formula & space group & case & theory & remark & E_surf [J/m^2] \\
\hline
orthorhombic Hf2 Pd1 Si2 & Immm, No. 71 & (100)-oriented surface, 7.6 Å thick & PBEsol & - & 2.41 \\
CaNi2SiAs & I4mm & (100) surface, 6.0 Å film & r2SCAN+rVV10 & doubtful: it includes the strain energy of another functional's geometry & 1.50 \\
trigonal As1 Ca1 Mg2 Sb1 & P3m1, No. 156 & (11-20)-oriented surface, 13.5 Å thick & HSE06 & - & 0.72 \\
rhombohedral S1 Se2 Te1 Zn4 & R3m, No. 160 & (11-20)-oriented surface, 8.0 Å thick & r2SCAN+D3(BJ) & - & 0.47 \\
triclinic Ge1 La3 Pt3 & P-1, No. 2 & (010)-oriented surface, 10.9 Å thick & PBEsol & - & 0.87 \\
orthorhombic Ba3 Pt1 Sr2 & Immm, No. 71 & (100)-oriented surface, 8.8 Å thick & PBEsol & - & 0.47 \\
tetragonal As4 Be1 Cd1 Sn2 & I-4, No. 82 & (100)-oriented surface, 14.5 Å thick & optPBE-vdW & doubtful: it includes the strain energy of another functional's geometry & 0.74 \\
Mg6La2Ge3 & P-62m & (10-10) surface, 21.3 Å film & PBEsol & - & 1.01 \\
TaNi4Ga & C2/m & (100) surface, 8.5 Å film & PBEsol & - & 2.05 \\
trigonal Ni1 Ru1 & P3m1, No. 156 & (11-20)-oriented surface, 3.9 Å thick & PBEsol & - & 3.07 \\
InAlPSb & P21/m & (010) surface, 9.9 Å film & HSE12+SOC & doubtful: it includes the strain energy of another functional's geometry & 0.35 \\
ScHfP2 & I41/amd & (110) surface, 7.4 Å film & HISS & doubtful: it includes the strain energy of another functional's geometry & 1.79 \\
orthorhombic Be1 Te3 Zn2 & Imm2, No. 44 & (100)-oriented surface, 6.3 Å thick & r2SCAN+rVV10 & doubtful: it includes the strain energy of another functional's geometry & 0.48 \\
monoclinic Ca1 F6 Mn1 & C2/m, No. 12 & (010)-oriented surface, 8.6 Å thick & HSE06 & - & 0.60 \\
hexagonal Ca1 Sb1 & P63/mmc, No. 194 & (11-20)-oriented surface, 14.2 Å thick & PBEsol & doubtful: the k-mesh, or the interpolation on it, may be too coarse & 0.59 \\
orthorhombic Au1 Na1 O2 & Cmcm, No. 63 & (100)-oriented surface, 9.0 Å thick & LDA & doubtful: it includes the strain energy of another functional's geometry & 0.29 \\
trigonal C2 N1 Ta1 Zr2 & P3m1, No. 156 & (11-20)-oriented surface, 9.7 Å thick & PBEsol & - & 3.18 \\
orthorhombic Ga1 Ge1 La1 Zn2 & Imm2, No. 44 & (010)-oriented surface, 6.4 Å thick & PBEsol & - & 1.05 \\
rhombohedral Mg4 Pt3 & R-3m, No. 166 & (0001)-oriented surface, 21.2 Å thick & r2SCAN & - & 0.98 \\
cubic Ag1 Cl6 Cs2 Ga1 & Fm-3m, No. 225 & (110)-oriented surface, 14.3 Å thick & r2SCAN & - & 0.23 \\
ScBi2AlO6 & P21/c & (010) surface, 8.4 Å film & r2SCAN & - & 1.01 \\
tetragonal Al1 In2 Zr1 & I4/mmm, No. 139 & (100)-oriented surface, 4.1 Å thick & r2SCAN & - & 1.34 \\
monoclinic Al1 Co1 Cu1 & P21/m, No. 11 & (100)-oriented surface, 3.8 Å thick & PBEsol & - & 1.95 \\
orthorhombic Co3 Si1 & Cmcm, No. 63 & (110)-oriented surface, 14.2 Å thick & r2SCAN & - & 2.07 \\
cubic Hf1 Po1 & Fm-3m, No. 225 & (001)-oriented surface, 8.9 Å thick & PBEsol+SOC & doubtful: it includes the strain energy of another functional's geometry & 0.35 \\
monoclinic Mo2 V1 & C2/m, No. 12 & (001)-oriented surface, 13.1 Å thick & PET-MAD-S 1.6 (machine-learned potential) & - & 3.00 \\
Ti2TaFe & P4/mmm & (110) surface, 6.3 Å film & r2SCAN+rVV10 & - & 2.63 \\
ScRh3 & Pm-3m & (311) surface, 3.5 Å film & HISS & doubtful: it includes the strain energy of another functional's geometry & 2.37 \\
D019 Fe3Ga & - & (10-10)-oriented surface, 8.8 Å thick & MACE-MPA-0 (machine-learned potential) & - & 1.63 \\
NaAgCdSe2 & P3m1 & (11-20) surface, 6.5 Å film & PET-MAD-S 1.6 (machine-learned potential) & - & 0.41 \\
orthorhombic Ag3 Au4 & Immm, No. 71 & (110)-oriented surface, 11.7 Å thick & EAM (force field) & - & 0.95 \\
rhombohedral C2 Te1 Y4 & R-3m, No. 166 & (11-20)-oriented surface, 9.2 Å thick & vdW-DF3-opt1 & doubtful: it includes the strain energy of another functional's geometry & 1.22 \\